DFT results

Ag2Co3F8 [C2/m] by r2SCAN+U → electron density of states mass 0.35 m_e, effective density of conduction states at 300 K 5.1e+18 per cm³, distance to the next conduction band of its spin 4.13 eV, distance to the conduction bottom of the other spin 0.15 eV, hole mass 8.5 m_e, hole density of states mass 6.2 m_e
Ba2 F1 In1 O3 [P4/nmm] by r2SCAN meta-GGA → electron density of states mass 0.41 m_e, effective density of conduction states at 300 K 6.6e+18 per cm³, distance to the next conduction band 0.18 eV, hole mass 0.90 m_e, hole density of states mass 2.3 m_e, effective density of valence states at 300 K 9e+19 per cm³